Computed values

r2SCAN predicts that the Zr₃Ti₃Ge₂Si(10-10) surface in P-62m (18.2 Å film) has a density of states N(E) averaged over approximately EF ± 0.2 eV of 0.732 states/eV per atom.
HISS gives the CaLa₄Te₅(110) surface in I4/mmm (12.7 Å film) a density of states N(E) averaged over approximately EF ± 0.2 eV of 0.440 states/eV per atom.
r2SCAN predicts that the Ag₃Cu(100) surface in P4/nmm (4.3 Å film) has a density of states N(E) averaged over approximately EF ± 0.2 eV of 0.266 states/eV per atom.
HISS predicts that VMo₆ in R-3m has a density of states N(E) averaged over approximately EF ± 0.2 eV of 0.368 states/eV per atom.
PBEsol gives the Pd₅Se(100) surface in C2/m (11.5 Å film) a density of states N(E) averaged over approximately EF ± 0.2 eV of 0.798 states/eV per atom.
PBEsol predicts that a slab model of the (110) surface of Ir₄Rh₄Ni (about 11 Å thick (on the ordered crystal's own axes), with Zn for the outermost Ir) has a density of states N(E) averaged over approximately EF ± 0.2 eV of 1.312 states/eV per atom.
r2SCAN gives the SrScPd₂Al(100) surface in I-4m2 (8.5 Å film) (remark: doubtful) a density of states N(E) averaged over approximately EF ± 0.2 eV of 0.727 states/eV per atom.
r²SCAN+SOC gives the AlB2-type HfB₂(10-11) surface (19.2 Å film) a density of states N(E) averaged over approximately EF ± 0.2 eV of 0.146 states/eV per atom.
r²SCAN+SOC gives the Ba₆Mg₅Ag(010) surface in Cmmm (9.0 Å film) (remark: doubtful) a density of states N(E) averaged over approximately EF ± 0.2 eV of 1.145 states/eV per atom.
PBEsol predicts that Zr₃Ti₂Zn in P4/mmm has a density of states N(E) averaged over approximately EF ± 0.2 eV of 1.303 states/eV per atom.
rev-vdW-DF2 gives HfPdAgAl in F-43m a density of states N(E) averaged over approximately EF ± 0.2 eV of 0.397 states/eV per atom and a Fermi velocity averaged over the Fermi surface of 5.180 10⁵ m/s.
PBEsol predicts that the Sc₅Ru₄In(101) surface in P4/mmm (6.3 Å film) (remark: doubtful) has a density of states N(E) averaged over approximately EF ± 0.2 eV of 0.794 states/eV per atom.
SOGGA gives CoPt₃ in R-3m a density of states N(E) averaged over approximately EF ± 0.2 eV of 1.129 states/eV per atom, a Fermi velocity averaged over the Fermi surface of 4.103 10⁵ m/s, a spin polarisation near the Fermi level of -23.16 % and a largest atomic spin magnetic moment of 1.997 Bohr magnetons. Measurements on CoPt3 (Cu3Au type, Pm-3m) find an ordered moment of 1.64 μB (for Co, atomically ordered).
TASK predicts that a (10-10) film of MgZrAl (about 14 Å thick (on the ordered crystal's own axes), with In for the outermost Al) (remark: doubtful: the average over energy may be far from the value at the Fermi level itself, and can even change the other way) has a density of states N(E) averaged over approximately EF ± 0.2 eV of 0.621 states/eV per atom.
r²SCAN+D3(BJ)-ATM gives the (010) surface of Nb11Mo in Cmmm (20.8 Å film) a density of states N(E) averaged over approximately EF ± 0.2 eV of 1.287 states/eV per atom.
r2SCAN predicts that the WTiSi₂(100) surface in Pmn2₁ (4.0 Å film) has a density of states N(E) averaged over approximately EF ± 0.2 eV of 0.809 states/eV per atom.
r2SCAN gives the TaRuCoZn(110) surface in F-43m (16.9 Å film) a density of states N(E) averaged over approximately EF ± 0.2 eV of 0.419 states/eV per atom.
PBEsol gives the Sn₆AsTe₃S₂(010) surface in C2/m (12.7 Å film) a density of states N(E) averaged over approximately EF ± 0.2 eV of 0.308 states/eV per atom.
BEEF-vdW predicts that CoPtGe₄ in R-3m has a density of states N(E) averaged over approximately EF ± 0.2 eV of 0.285 states/eV per atom.
PBEsol predicts that the (010) surface of TaCo in Cmcm (4.1 Å film) has a density of states N(E) averaged over approximately EF ± 0.2 eV of 1.441 states/eV per atom.
r2SCAN gives a slab model of the (110) surface of YAuAgIn (about 10 Å thick, with Cd for the outermost Ag) a density of states N(E) averaged over approximately EF ± 0.2 eV of 0.486 states/eV per atom.
r2SCAN gives the (101) surface of Nb2Pd in I4/mcm (4.0 Å film) a density of states N(E) averaged over approximately EF ± 0.2 eV of 0.857 states/eV per atom.
LDA predicts that the Rh₈Pt(110) surface in I4/mmm (11.4 Å film) has a density of states N(E) averaged over approximately EF ± 0.2 eV of 1.518 states/eV per atom.
HSE06 predicts that the La₅Ag₄(010) surface in C2/m (6.0 Å film) has a density of states N(E) averaged over approximately EF ± 0.2 eV of 0.860 states/eV per atom.
r2SCAN gives the Pd₆CuGa₅(001) surface in P2/m (12.3 Å film) a density of states N(E) averaged over approximately EF ± 0.2 eV of 0.406 states/eV per atom.
HSE06 predicts that a slab model of the (11-20) surface of Pd₂AsTe (about 8 Å thick, with Se for the outermost Te) (remark: doubtful) has a density of states N(E) averaged over approximately EF ± 0.2 eV of 0.312 states/eV per atom.
LDA predicts that the Mo₂P₃As(010) surface in Cm (9.4 Å film) has a density of states N(E) averaged over approximately EF ± 0.2 eV of 0.697 states/eV per atom.
SOGGA predicts that W₂MoCo₃ in Pmm2 has a density of states N(E) averaged over approximately EF ± 0.2 eV of 1.161 states/eV per atom.
PBEsol+SOC gives ErPtSb in F-43m a density of states N(E) averaged over approximately EF ± 0.2 eV of 2.421 states/eV per atom, a largest atomic spin magnetic moment of 2.495 Bohr magnetons and a largest absolute orbital contribution to an atom's magnetic moment of 3.295 Bohr magnetons.
r2SCAN gives the SrCa₂In₂Ge(010) surface in Cmcm (11.7 Å film) a density of states N(E) averaged over approximately EF ± 0.2 eV of 0.385 states/eV per atom.
HSE06 gives the (110) surface of TaMo2 in P4/mmm (6.7 Å film) a density of states N(E) averaged over approximately EF ± 0.2 eV of 0.905 states/eV per atom.
LDA predicts that the Rh₃Sn(10-10) surface in P6₃/mmc (9.6 Å film) has a density of states N(E) averaged over approximately EF ± 0.2 eV of 0.969 states/eV per atom.